Calculated properties

Crystal & Space group & System & Theory & Density of states within about 0.2 eV of the Fermi energy [states/eV per atom] \\
\hline
rhombohedral Zr$_{3}$NbC$_{2}$N$_{2}$ & #166 & (11$\bar{2}$0) facet, film 6.4 angstroms in thickness & r2SCAN+SOC & 0.450 \\